Q: What does RPBE//rev-vdW-DF2 give for the reaction CH3CH2CHC* → CH3CHCHC* + H* on Ru/Si-terminated CsCl-type RuSi(110) (remark: not checked against measurements)?
A: The reaction energy (each species adsorbed separately) is 0.49 eV.

Task: estimate the r2SCAN+rVV10 result for an N atom (in C4H12NSi; bonded to 2 C and Si, and to Mo of the surface) of reacted SiMe3(NMe2) (split into C4H12NSi (on Mo) and CH3 (on Mo)) on adsorbate-free Mo (110) facet (coverage 0.89 per nm²) (remark: other products may be lower).
Answer: shortest bond length N-C 1.46 Å, longest bond length N-C 1.47 Å, bond length N-Si 1.84 Å, bond length N-Mo (to the surface) 2.27 Å and height above the adsorbate-free surface's top heavy atom 2.3 Å